First-principles data

Crystal; Space group; Case; expt.; Theory; Remark; Result
Pd; Fm-3m; (110) surface, d_slab = 9.6 Å; -; LDA (VWN); doubtful: the average over energy may be far from the value at the Fermi level itself, and can even change the other way; DOS within ~0.2 eV of EF 2.266 states/eV per atom
WMoSSe3; P3m1; neutral point defect V_W, 24-atom cell, chemical potentials of the pure elements; -; rev-vdW-DF2; -; E_form 4.59 eV
ScAlO3 (scandium aluminum oxide); R-3; -; -; SevenNet-0 (machine-learned potential); -; E_f -3.27 eV per atom
CrMnAs2 (chromium manganese arsenide); Pmc21; -; -; SevenNet-l3i5 (machine-learned potential); -; V/N 14.6 Å³/atom
BiScSeTe2; -; neutral point defect V_Bi in a sheet, 20-atom cell, chemical potentials of the pure elements; -; PBEsol; -; E_form 1.62 eV
RbF; Fm-3m; -; a = 5.64 Å (298 K), density = 3.8665 g/cm³ (NaCl structure); LDA; -; "cell length a 5.467 Å; crystal density 4.247 g cm⁻³; nearest-neighbor distance averaged over all atoms 2.733 Å; separation of the closest pair of atoms 2.733 Å"
anatase-type SnO2; -; (110) surface, d_slab = 4.3 Å; SnO2 (P42/mnm): electron affinity = 4.3 eV; HSE06@PBE; -; electron affinity χ 4.91 eV
GeC; R3m; neutral point defect V_Ge (site 4 of 5), Ge-rich environment, 30 atoms per supercell; -; LDA; doubtful: it includes the strain energy of another functional's geometry; E_form 7.45 eV